Experimentally, SnS2 (P-3m1) has an ionisation energy of 6.44 eV (single crystal, 300 K, slight surface contamination, possible band bending, XPS).
Q: What does r2SCAN+D3(BJ) give for a freestanding sheet of 2H-SnS2 (2 layers)?
A: The VBM depth below vacuum is 7.07 eV.

Task: estimate the r2SCAN meta-GGA result for a (110)-oriented surface of mercury zinc selenide HgZnSe2 [I-42d, no. 122] (6.3 Å film).
Answer: VBM depth below vacuum 5.77 eV